DFT results

protolysis WOF4 + (CH3)2NNH2 → WO(CH3N(CH3)NH)F3 + HF (gas phase) by ωB97M-V//ωB97X-D3(BJ) (remark: this method missed its lab check on activation energies; the saddle lies below the separated products) → ΔH‡(298 K) relative to separated reactants on the singlet surface -16.8 kJ/mol
Ni(111) with 1.2 Br/nm² on the terrace, etch step *NiBr + *Br → NiBr2(g) (the Ni is an adatom, and takes Br from the terrace), 0.83 nm² cell by rev-vdW-DF2//r2SCAN+rVV10 (remark: not checked against measurements; a higher saddle may lie on the way; the open-shell product is less sure) → effective barrier including desorption, defined as the largest rise from any state to a later state 3.36 eV